Simulation summary

[r2SCAN+rVV10] At6BrIRb2 (P1): min. optical phonon freq. (Γ point) = 17 1/cm, top of the phonon spectrum at Γ with the LO–TO correction applied = 136 1/cm